Simulation summary

With GGA-PBEsol, we obtain for a Sb-for-Se substitution (Sb_Se) in a sheet of ordered AlTe0.5Se0.5 (substituted fraction x = 1/9) an a of 3.931 Å, an out-of-plane distance between the outermost atoms of 5.050 Å, an average of the 3 shortest interatomic distances from the doping site of 2.638 Å and a change in the in-plane area per atom of 1.766 %.